Simulation summary

| Crystal | Symmetry | Case | Method | Volume [Å³/atom] |
|---|---|---|---|---|
| SnPbSi | Pm | - | PBE | 33 |
| MoSi₇C₈ | R3m, no. 160 | under uniaxial strain of -0.5% in the [0001] direction | MACE-MPA-0 (machine-learned potential) | 11 |
| CoNiSi₄ | R3̄m, no. 166 | -2.4% biaxial strain parallel to (112̄0) | PBE | 13 |
| Nb2CN | R-3m | +1.5% biaxial strain in the (10-10) plane | PET-OMat-S (machine-learned potential) | 12 |
| ordered W₀.₅Mo₀.₅SSe | P6̄m2, no. 187 | +3% biaxial strain parallel to (0001) | PET-OMat-S+D3(BJ) (machine-learned potential) | 19 |
| ordered PbZr₀.₅Ti₀.₅O₃ | Pmm2, no. 25 | +1% biaxial strain parallel to (010) | PBE | 15 |
| La₂NiZnS₆ | R3̄, no. 148 | - | PBE | 20 |
| ordered Ga₀.₅Al₀.₅Sb | P4̄m2, no. 115 | - | PBE | 30 |